Simulation summary

When Ba₃Sc₂WO₉ [#164] (ion: H, by: interstitial, directions: 1) is calculated with HSE06 (on a learned potential's structures, which DFT didn't relax again where its forces were small, with any size correction from that potential's own relaxations, and in HSE06's lattice), the Em (H_i, lowest-barrier path, HSE06) is 0.25 eV.